crystal & space group & system & method & remark & work function [eV] & measured \\
\hline
InGaAlSb3 & P3m1 & (11-20) surface, 6.6 Å film & DFT-PBEsol & doubtful & 4.7 & - \\
CrMoCN & P6̄m2, hexagonal & (112̄0) slab, 4.2 Å thick film & DFT (r2SCAN) & doubtful & 4.1 & - \\
Ni₂PI & Pmn2₁, orthorhombic & (100) slab, 7.0 Å thick film & r2SCAN+rVV10 & - & 4.5 & - \\
CuZn & - & (110)-oriented film, around 8 angstroms thick, outermost copper swapped out for nickel & DFT (LDA) & - & 4.9 & - \\
NbSiC2 & P63mc & (10-10) surface, 5.5 Å film & DFT-PBEsol & - & 3.6 & - \\
MnP-type nickel monosilicide & Pnma, orthorhombic & (001) slab, 11.2 Å thick film & DFT (r2SCAN) & - & 4.5 & NiSi (Pnma): work function 4.84 eV (approximate value) \\
In₃NAs₂ & I4̄m2, tetragonal & (100) slab, 8.1 Å thick film & DFT-PBE & doubtful & 4.6 & - \\
InLiO & P4/mmm, tetragonal & (110) slab, 10.4 Å thick film & DFT-PBE & - & 3.9 & - \\